Calculations on the SrCu₂Ga (112̄0) surface (space group R3̄m) (4.2 Å film) with DFT-PBEsol yield a WF of 3.3 eV.